Crystal; Symmetry; Case; Method; Remark; E_f [eV]
magnesium manganese oxide (MgMn₄O₆); P1̄, no. 2; neutral interstitial F, 33-atom cell, from the pure elements; r²SCAN; doubtful: it includes the strain energy of another functional's geometry; -2.15
rubidium tin oxide (Rb₂SnO₂); P2₁2₁2₁, no. 19; neutral O vacancy (4-fold site), 40-atom cell, from the pure elements; GGA-PBE; -; 3.76
strontium zirconium nitride (SrZrN₂); R3̄m, no. 166; neutral Sr vacancy, 28-atom cell, from the pure elements; LDA; -; 4.80
CuAu-I ordered InGaAs₂; -; neutral native Ga interstitial, 32-atom cell, from the pure elements; PBE+D3(BJ); doubtful: it includes the strain energy of another functional's geometry; 2.21
Sr-In-Ga-Pb compound Sr₂In₂GaPb; P3m1, no. 156; neutral Pb vacancy, 24-atom cell, from the pure elements; GGA-PBE; -; 0.68
magnesium titanium cobalt carbide (MgTiCo₆C₂); P4/mmm, no. 123; neutral C vacancy, 40-atom cell, from the pure elements; SevenNet-0 (machine-learned potential); -; 1.02
β-silicon carbide; -; neutral interstitial H, 54-atom cell, C-rich; PET-OMAD-S (machine-learned potential); -; 1.58
anti-Th3P4-type La₄Sb₃; -; neutral La vacancy, 28-atom cell, La-rich; GGA-PBE; -; 1.72
rock-salt PbSe; Fm-3m; neutral Pb vacancy, 32-atom cell, Pb-rich; GGA-PBEsol; -; 2.39
Cd₂MgZnS₃Te; Pm, no. 6; neutral antisite Cd on the Zn sublattice, 32-atom cell, from the pure elements; PET-OMAD-S (machine-learned potential); -; 0.39
gallium antimonide (GaSb); I4̄m2, no. 119; neutral antisite Sb on the Ga sublattice, 32-atom cell, Ga-rich; GGA-PBE; -; 0.22
FeB-type titanium monosilicide; -; neutral Ti vacancy, 32-atom cell, Ti-rich; r²SCAN; -; 3.43
Sc2YInO6; R3; neutral In interstitial, 40-atom cell, from the pure elements; GGA-PBEsol; -; 6.16
Ru-Pt compound Ru₃Pt; Imm2, no. 44; neutral antisite Ru on the Pt sublattice, 36-atom cell, Ru-rich; r2SCAN+rVV10+SOC; doubtful: it includes the strain energy of another functional's geometry; -0.19
ZnN₂H₄Se; P2₁, no. 4; neutral antisite Zn on the Se sublattice, 32-atom cell, from the pure elements; GGA-PBEsol; -; 4.30
Na2PdC2; P-3m1; neutral Pd-on-Na antisite, under -2% of biaxial strain in the (0001) plane (on the ordered crystal's own axes), 30-atom cell, from the pure elements; optB86b-vdW; -; 2.35